First-principles data

Q: What does PBE+D3 give for 6H-SiC (P6_3mc, hexagonal) (started as P63mc)?
A: The stiffness matrix element C33 is 551.6 GPa, the stiffness matrix element C44 is 167.5 GPa, the relative energy vs. the wurtzite polymorph is -4.77 meV/atom, the Poisson's ratio (Voigt–Reuss–Hill average) is 0.157, the empirically estimated Vickers hardness is 29.39 GPa and the speed of sound (longitudinal, polycrystalline) is 12.20 km/s.
When it is measured, the C33 is 565 GPa (6H, single crystal), the C44 is 168 GPa (6H, single crystal, 298 K, mixed polytype specimen, predominantly 6H), the Poisson's ratio is 0.16 (α (mainly 6H), ceramic, hot-pressed, Al-based sintering aid, ultrasonic wave speeds), the microindentation hardness is 25 GPa (6H, 300 K) and the longitudinal speed of sound is 13.26 km/s (6H, 300 K).

Q: What does GGA-PBEsol give for ordered GaP0.875As0.125 (R3, rhombohedral) (+1% biaxial strain in the (0001) plane)?
A: The lattice parameter a is 9.547 Å, the cell parameter along the c axis is 11.50 Å, the ρ_calc is 4.661 g/cm³, the average distance from each atom to its closest neighbor is 2.342 Å, the smallest first-neighbour distance of phosphorus is 2.326 Å and the d_max from P to its first coordination shell is 2.431 Å.

Task: estimate the PET-OMat-S (machine-learned potential) result for Cr2AlNbSe6 (R3).
Answer: bulk modulus 56 GPa

Task: estimate the GGA-PBEsol result for ordered Ge1.5Si1.5N4 (Pm, monoclinic) (+1.5% uniaxial strain along [100], other dimensions held) (remark: doubtful).
Answer: mh* (harmonic average over directions) 1.465 m₀ and energy difference ΔE with respect to the unstrained lattice 2.598 meV/atom

Task: estimate the GGA-PBE result for K3SbTe4 (R3c) (-1.6% uniaxial strain along [11-20]).
Answer: mh* (harmonic average over directions) 0.930 m₀, energy difference ΔE with respect to the unstrained lattice 0.160 meV/atom and longitudinal stress in uniaxial tension (+) or compression (−) -0.070 GPa

Task: estimate the AM05 result for Pb2ZrRuO6 (P4/mmm, tetragonal).
Answer: total DOS at the Fermi energy 0.360 states/eV per atom, spin polarization near EF -7.95 % and maximum local spin moment 1.091 Bohr magnetons

Q: What does r²SCAN give for KScHf2O6 (P4/mmm, tetragonal)?
A: The average volume per atom is 13.2 Å^3/atom.

Task: estimate the GGA-PBEsol result for a two-dimensional crystal of NbOBrI (+1.5% biaxial strain in its plane).
Answer: energy difference ΔE with respect to the unstrained lattice 3.979 meV/atom and average in-plane stress (tensile positive) 1.223 N/m

Task: estimate the PBE+D3(BJ) result for In2GaSb3 (P3m1, trigonal) (remark: without LO-TO splitting).
Answer: highest Γ-point phonon frequency 221 cm⁻¹

Task: estimate the SevenNet-0 (machine-learned potential) result for HfVN2 (P4/mmm).
Answer: average volume per atom 10.5 Å^3/atom

Task: estimate the r²SCAN+rVV10 result for a two-dimensional crystal of NbWSe4.
Answer: computed energy band gap 0.00 eV

Q: What does GGA-PBEsol give for Ca2AgO6I (Fm-3m)?
A: The average volume per atom is 13.6 Å^3/atom.

Task: estimate the HSE06@PBE result for ordered Ga0.75Al0.25As (Pm, monoclinic) (-1% biaxial strain in the (001) plane).
Answer: computed energy band gap 1.49 eV
Experiment gives Ga0.75Al0.25As (alloy, F-43m) a band gap of 1.81 eV (film, 300 K, direct, reflectivity).

Task: estimate the PET-MAD-S 1.6 (machine-learned potential) result for Cs2AgAsCl6 (P4/mmm).
Answer: bulk modulus 27 GPa

Task: estimate the Stillinger-Weber (force field) result for ordered Hg0.75Zn0.25Te (P-4m2, tetragonal) (-1.2% biaxial strain in the (001) plane).
Answer: lowest Γ-point phonon frequency excluding acoustic modes (imaginary reported as negative) 35.25 cm⁻¹

Q: What does TPSS give for Hg2Bi (Fd-3m, cubic)?
A: The density of states N(E) averaged over approximately EF ± 0.2 eV is 0.513 states/eV per atom.

Q: What does GGA-PBE give for CdHg5Te6 (C2, monoclinic)?
A: The average volume per atom is 33.6 Å^3/atom.

Q: What does PBE+D3(BJ) give for PbF4 (I4/mmm) (remark: without LO-TO splitting)?
A: The highest Γ-point phonon frequency is 572 cm⁻¹.

Q: What does DFT-LDA give for ZrGeO4 (I-4m2, tetragonal)?
A: The ρ_calc is 5.186 g/cm³, the average distance from each atom to its closest neighbor is 1.915 Å, the lattice parameter a is 3.787 Å, the cell parameter along the c axis is 10.18 Å and the average Zr-site bond length (6 nearest neighbors) is 2.060 Å.

Q: What does GGA-PBEsol give for Sr2HfRuO6 (I4/m, tetragonal) (+1% biaxial strain in the (001) plane)?
A: The εzz (z normal to the (001) plane) is -0.522 %.

Task: estimate the GGA-PBEsol result for SnPb4SSe4 (C2/m, monoclinic).
Answer: average Pb-site bond length (6 nearest neighbors) 3.026 Å

Q: What does r²SCAN give for ordered Cd0.5Zn0.5Se (P3m1, trigonal)?
A: The Hill shear modulus is 20.35 GPa, the E_Hill is 54.51 GPa, the stiffness matrix element C11 is 81.93 GPa, the stiffness matrix element C12 is 43.75 GPa and the stiffness matrix element C13 is 37.94 GPa.

Q: What does PET-MAD-S 1.6 (machine-learned potential) give for WMoN2 (C2/c)?
A: The Hill shear modulus is 177.5 GPa and the E_Hill is 450.7 GPa.

Task: estimate the GGA-PBEsol result for In4Ga3P6As (R3m, rhombohedral).
Answer: lattice parameter a 4.041 Å, cell parameter along the c axis 69.71 Å, ρ_calc 4.696 g/cm³ and average distance from each atom to its closest neighbor 2.447 Å